Calculated properties

At the PBE level, a (100) slab of intermetallic NiCu2 [C2/m, monoclinic] (15.2 Å film) shows an E_surf of 1.95 J m⁻².